{"formula": "Fe₄CdB₄Pb", "sg": "Cmmm", "case": "at p = 8 GPa", "xc": "DFT-PBE", "lattice constant a [Å]": 2.934, "unit-cell parameter b [Å]": 12.68, "c [Å]": 5.680, "crystal density [g cm⁻³]": 9.211, "average nearest-neighbor distance [Å]": 2.074, "minimum first-shell distance around B [Å]": 1.722}